First-principles data

| Formula | Space group | Case | expt. | Theory | Computed bandgap energy [eV] |
|---|---|---|---|---|---|
| CN₆O | #62 | (001) plane strained biaxially by +2.25% | - | HSE06+D3(BJ) | 4.91 |
| HfTi₃Se₈ | #12 | at a pressure of 0.5 GPa | - | r²SCAN | 0.00 |
| Ti4Ru6Bi2SbAs | Cm | -3% biaxial strain in the (001) plane | - | HSE | 0.57 |
| Cs₂MgMnAg₂S₄ | #21 | - | - | HSE | 3.12 |
| WTiS₂Se₂ | #187 | (0001) plane strained biaxially by +2.4% | - | LDA (VWN) | 0.00 |
| Mg₂Cd₂S₃Se | #160 | at the lattice parameters of Mg₂Zn₂S₃Se | - | DSH | 3.80 |
| Hf₂Sn₃S₁₀ | #12 | at the lattice parameters of Hf₂Sn₃Se₁₀ | - | HSE06+D3(BJ) | 1.29 |
| Na₂SnSeTe | #11 | - | - | HSE | 1.28 |
| Ba₂SnAl | #160 | at the lattice parameters of Ba₂GaAl | - | TM | 0.00 |
| BaCaMnO₄ | #107 | +1.5% axial strain along [001] at fixed cross-section | - | GGA-PBEsol | 0.53 |
| MgLa2Te4 | R-3m | - | - | optB88-vdW | 1.42 |
| AuGaCl₄ | #2 | at the lattice parameters of HgGaCl₄ | - | rev-vdW-DF2 | 1.99 |
| Sc₄Pd₅In | #123 | - | - | HSE | 0.00 |
| SrCaSe₄ | #125 | - | - | HSE | 1.43 |
| NbRu₂Pt | #123 | - | - | SCAN+rVV10 | 0.00 |
| RuAl₃ | #194 | (112̄0) plane strained biaxially by +2% | - | HSE | 0.00 |
| AuAgPd₂In | #160 | at the lattice parameters of AuAgCu₂In | - | HSE | 0.00 |
| Ca₂MgNi₄Al₃ | #115 | +1.6% axial strain along [001] at fixed cross-section | - | vdW-DF2 | 0.00 |
| Cd₂Zn₂Se₃Te | #156 | - | - | HSE | 0.77 |
| SrBa₂Te₃ | #164 | - | - | DD-RSH-CAM | 2.67 |
| β-magnesium pyrovanadate | - | uniaxially strained by +1% along [010] | - | r²SCAN+rVV10 | 3.09 |
| alpha-tellurium dioxide | - | (001) plane strained biaxially by +2% | unstrained TeO2 (P41212): optical gap 3.5 eV | DD-RSH-CAM | 4.57 |
| CuCo₅ | #65 | (100) plane strained biaxially by +1.5% | - | HSE | 0.00 |
| β-CuCNS | R3m | +1.6% uniaxial strain along [11-20] | CuCNS (β, R3m): optical gap 3.6 eV (p-type, absorption edge at 345 nm, diffuse reflectance) | DSH | 4.67 |